With DD-PBE0 on HSE06 geometries, we obtain for a Lu-on-Hf substitution complexed with an Y-on-Hf substitution in monoclinic HfO2 (space group P21/c) (charge -1, spin 1/2, about C1 symmetry, nucleus: O with 2 Hf at 2.00 to 2.09 Å and 1 Lu at 2.16 Å, 2.78 Å from the atom with the most spin) (remark: this charge is never the stable one) an a_iso(¹⁷O) of -7.38 MHz, an anisotropic part b of the ¹⁷O hyperfine interaction (A∥ = a_iso + 2b) of -6.57 MHz, an e²qQ/h for ¹⁷O of 1.15 MHz and a Voronoi spin population of the atom of 0.037 electrons.
With r²SCAN on HSE06 geometries, we obtain for a Cr-on-Zr substitution in monoclinic ZrO2 (charge +1, spin 1/2, about C1 symmetry, nucleus: O with 1 Cr at 1.84 Å and 2 Zr at 2.11 to 2.13 Å, 1.84 Å from the atom with the most spin) (remark: in a test radical the isotropic part was over 25% off the all-electron value) an a_iso(¹⁷O) of 2.55 MHz and an anisotropic part b of the ¹⁷O hyperfine interaction (A∥ = a_iso + 2b) of -5.42 MHz.
Calculations on a Mn-on-Ge substitution in tetragonal GeO2 (charge 0, spin 3/2, about D2h symmetry, nucleus: O with 3 Ge at 1.88 to 1.91 Å, 3.93 Å from the atom with the most spin, mean of 8 alike) with DD-PBE0 on HSE06 geometries yield an a_iso(¹⁷O) of -0.32 MHz, an anisotropic part b of the ¹⁷O hyperfine interaction (A∥ = a_iso + 2b) of -0.24 MHz, an e²qQ/h for ¹⁷O of 8.01 MHz and a Voronoi spin population of the atom of 0.001 electrons.
With HSE06, we obtain for a N-on-O substitution complexed with an Y-on-Al substitution in α-Al2O3 (space group R-3c) (charge 0, spin 1/2, about C1 symmetry, nucleus: O with 4 Al at 1.86 to 1.98 Å, 2.63 Å from the atom with the most spin) an a_iso(¹⁷O) of -13.1 MHz, an anisotropic part b of the ¹⁷O hyperfine interaction (A∥ = a_iso + 2b) of -5.48 MHz, an e²qQ/h for ¹⁷O of 2.28 MHz, a quadrupolar asymmetry parameter η_Q of 0.45, a Voronoi spin population of the atom of 0.031 electrons and a PAW-sphere s spin population of the atom of 0.002 electrons.
With PBEsol on HSE06 geometries, we obtain for a Li-on-Mg substitution in MgO (charge +1, spin 1, about Cs symmetry, nucleus: O with 6 Mg at 2.06 to 2.13 Å, 2.95 Å from the atom with the most spin, mean of 2 alike) (remark: HSE06, which gave the structure, may spread the hole too far) an a_iso(¹⁷O) of -0.31 MHz, an anisotropic part b of the ¹⁷O hyperfine interaction (A∥ = a_iso + 2b) of -2.55 MHz, an e²qQ/h for ¹⁷O of -0.47 MHz and a Voronoi spin population of the atom of 0.035 electrons.
With PBEsol on HSE06 geometries, we obtain for an oxygen divacancy in ZrSiO4 (space group I41/amd) (charge -3, spin 1/2, about C1 symmetry, nucleus: O with 1 Si at 1.62 Å and 2 Zr at 2.11 to 2.28 Å, 2.28 Å from the atom with the most spin) an a_iso(¹⁷O) of -4.23 MHz, an anisotropic part b of the ¹⁷O hyperfine interaction (A∥ = a_iso + 2b) of -3.66 MHz, an e²qQ/h for ¹⁷O of -2.77 MHz and a Voronoi spin population of the atom of 0.040 electrons.
With PBEsol on HSE06 geometries, we obtain for a N-on-O substitution complexed with an interstitial H atom in cubic Y2O3 (space group Ia-3) (charge +1, spin 1/2, about C1 symmetry, nucleus: O with 4 Y at 2.19 to 2.31 Å, 4.55 Å from the atom with the most spin) (remark: this charge is never the stable one) an a_iso(¹⁷O) of -3.02 MHz, an anisotropic part b of the ¹⁷O hyperfine interaction (A∥ = a_iso + 2b) of -7.53 MHz, an e²qQ/h for ¹⁷O of -0.66 MHz and a Voronoi spin population of the atom of 0.050 electrons.
With r²SCAN on HSE06 geometries, we obtain for a Re-on-Ga substitution in monoclinic Ga2O3 (charge +3, spin 1/2, on the Ga site with 6 O at a mean 2.00 Å, about Cs symmetry, nucleus: O with 1 Re at 1.88 Å and 2 Ga at 1.92 to 2.13 Å, 1.88 Å from the atom with the most spin, mean of 2 alike) (remark: in a test radical the isotropic part was over 25% off the all-electron value) an a_iso(¹⁷O) of -7.06 MHz and an anisotropic part b of the ¹⁷O hyperfine interaction (A∥ = a_iso + 2b) of -11.5 MHz.
Calculations on a Cu-on-Hf substitution in HfSiO4 (space group I41/amd) (charge 0, spin 3/2, about Cs symmetry, nucleus: O with 1 Si at 1.64 Å, 1 Cu at 2.02 Å and 1 Hf at 2.27 Å, 2.02 Å from the atom with the most spin) with r²SCAN on HSE06 geometries (remark: a lower, rearranged state exists; the ground state is unsure; in a test radical the isotropic part was over 25% off the all-electron value) yield an a_iso(¹⁷O) of -25.5 MHz and an anisotropic part b of the ¹⁷O hyperfine interaction (A∥ = a_iso + 2b) of -5.97 MHz.
With r²SCAN on HSE06 geometries, we obtain for a Mn-on-Hf substitution in HfZrO4 (space group Pc) (polar orthorhombic phase, Hf and Zr in alternate (001) planes, charge 0, spin 3/2, about C1 symmetry, nucleus: O with 1 Mn at 2.05 Å, 2 Zr at 2.15 to 2.41 Å and 1 Hf at 2.29 Å, 2.05 Å from the atom with the most spin) (remark: in a test radical the isotropic part was over 25% off the all-electron value) an a_iso(¹⁷O) of -0.06 MHz and an anisotropic part b of the ¹⁷O hyperfine interaction (A∥ = a_iso + 2b) of 2.11 MHz.
With HSE06, we obtain for an Al-on-In substitution complexed with a Zn-on-In substitution in bixbyite In2O3 (space group Ia-3) (charge 0, spin 1/2, on the In site with 6 O at a mean 2.18 Å and the In site with 6 O at a mean 2.19 Å, about C1 symmetry, nucleus: O with 1 Al at 1.91 Å and 2 In at 2.21 to 2.23 Å, 2.61 Å from the atom with the most spin) (remark: a lower, rearranged state exists) an a_iso(¹⁷O) of -18.2 MHz, an anisotropic part b of the ¹⁷O hyperfine interaction (A∥ = a_iso + 2b) of -18.0 MHz, an e²qQ/h for ¹⁷O of -2.68 MHz, a quadrupolar asymmetry parameter η_Q of 0.41, a Voronoi spin population of the atom of 0.107 electrons and a PAW-sphere s spin population of the atom of 0.003 electrons.
With HSE06, we obtain for a vanadium-on-Ti substitution in tetragonal SrTiO3 (charge 0, spin 1/2, about C1 symmetry, nucleus: O with 1 V at 1.93 Å, 1 Ti at 1.96 Å and 2 Sr at 2.67 to 2.73 Å, 1.93 Å from the atom with the most spin) (remark: some of the distortion may be the host's own) an a_iso(¹⁷O) of 2.17 MHz, an anisotropic part b of the ¹⁷O hyperfine interaction (A∥ = a_iso + 2b) of -5.22 MHz, an e²qQ/h for ¹⁷O of -2.35 MHz, a quadrupolar asymmetry parameter η_Q of 0.50, a Voronoi spin population of the atom of 0.023 electrons and a p-orbital spin population in the atom's PAW sphere of 0.010 electrons.
With DD-PBE0 on HSE06 geometries, we obtain for Ir on Ti's site in rutile TiO2 (space group P42/mnm) (charge +3, spin 1, about D2h symmetry, nucleus: O with 3 Ti at 1.94 to 2.00 Å, 4.56 Å from the atom with the most spin, mean of 8 alike) (remark: the ground state is unsure) an a_iso(¹⁷O) of -0.24 MHz, an anisotropic part b of the ¹⁷O hyperfine interaction (A∥ = a_iso + 2b) of -0.49 MHz and a Voronoi spin population of the atom of 0.005 electrons.
With HSE06, we obtain for a B-on-Si substitution complexed with N on the O site in Si2N2O (space group Cmc21) (charge -1, spin 1/2, about C1 symmetry, nucleus: O with 2 Si at 1.61 to 1.63 Å, 5.01 Å from the atom with the most spin) an a_iso(¹⁷O) of -2.97 MHz, an anisotropic part b of the ¹⁷O hyperfine interaction (A∥ = a_iso + 2b) of -0.40 MHz, an e²qQ/h for ¹⁷O of -5.36 MHz, a quadrupolar asymmetry parameter η_Q of 0.11, a Voronoi spin population of the atom of 0.002 electrons and a p-orbital spin population in the atom's PAW sphere of 0.002 electrons.